Compound; Space group; Method; Result
MgGaAlS3Se; P1; LAK; mh* (harmonic average over directions) 1.384 m0
Hf2V3Fe; P63/mmc; hybrid DFT (HSE06); calculated band gap 0.00 eV